Ir vacancy (V_Ir) in amorphous Ir₄₅Ta₅₅ (averaged over the different sites) was studied in r2SCAN meta-GGA (remark: not checked against measurements; a learned potential made the glass; only 2 sites gave a value; sites were chosen for an easy hop of the host's atom), where its vacancy hopping barrier through exchange with a neighbouring Ir atom equals 1.06 eV.